DFT results

At the PBEsol on r²SCAN+rVV10 geometries level, a shorted capacitor of polar (Pca21) Hf0.5Zr0.5O2 (001) between Ti-ended TiN(111) electrodes (8 cation planes thick, ordered alloy, rock-salt TiN strained to fit the film, abrupt single-domain model, polarization counted from cubic fluorite, with Ru in place of the metal of the electrode's first plane at its top interface, polarized away from the top interface) (remark: not checked against measurements; the film became distorted at an interface; the reference film became distorted at an interface) shows a shift of the top interface's electron barrier from the unmodified interface's of 0.36 eV.
According to r²SCAN+rVV10, a shorted capacitor of polar (Pca21) Hf0.5Zr0.5O2 (001) between Mo(110) electrodes (8 cation planes thick, ordered alloy, bcc Mo strained to fit the film, abrupt single-domain model, polarization counted from cubic fluorite, with Al in place of the metal of the electrode's first plane at its top interface, polarized toward the top interface) (remark: not checked against measurements) has a shift of the top interface's electron barrier from the unmodified interface's of -0.97 eV.
According to TASK on r²SCAN+rVV10 geometries, a wurtzite Al0.67Sc0.33N(0001) film sandwiched between Ti-terminated TiN(111) electrodes under short-circuit conditions (8 cation planes, ordered alloy, zigzag minority-cation chains, rock-salt TiN matched to film, abrupt, single domain, Ru-for-metal swap in the first electrode plane at the top interface, polarized toward the top interface) (remark: not checked against measurements; the electrode is strained by up to 5.6%) has a shift of the top interface's electron barrier from the unmodified interface's of 0.04 eV.
At the RPBE on r²SCAN+rVV10 geometries level, a shorted metal-ferroelectric-metal structure of Pca2_1 Hf0.5Zr0.5O2(001) with W(110) as top and bottom electrodes (film of 8 cation layers, cation-ordered alloy, lattice-matched bcc W, sharp interfaces and one domain, cubic fluorite as the P = 0 reference, first metal plane of the top electrode made of Pt, P down, away from the top interface) (remark: not checked against measurements; an electrode reconstructed) shows a shift of the top interface's electron barrier from the unmodified interface's of 0.65 eV.
According to LDA on r²SCAN+rVV10 geometries, a shorted metal-ferroelectric-metal structure of Pca2_1 Hf0.5Zr0.5O2(111) with Ru(0001) as top and bottom electrodes (6 cation monolayers, chemically ordered alloy, epitaxially strained hcp Ru, ideal abrupt monodomain, nonpolar reference cubic fluorite, Pt substituted for the electrode metal in the plane next to the film at the top interface, P pointing into the top interface) (remark: not checked against measurements) has a shift of the top interface's electron barrier from the unmodified interface's of 0.08 eV.